Simulation summary

Q: What does CCSD(T)//ωB97X-D3(BJ) give for the gas-phase dissociative ionization e⁻ + SbCl2(NEtMe) → SbCl2⁺ + NEtMe + 2 e⁻ (remark: not checked against measurements)?
A: The thermochemical threshold at 0 K is 10.75 eV.